1. Ba7Ge(BO3)6 (R-3, #148): r2SCAN vibrational free energy (50 K) 84 meV/atom, vibrational free energy (100 K) 81 meV/atom, vibrational free energy (200 K) 70 meV/atom, vibrational free energy (298 K) 51 meV/atom, vibrational free energy (600 K) -38 meV/atom, vibrational free energy (1000 K) -209 meV/atom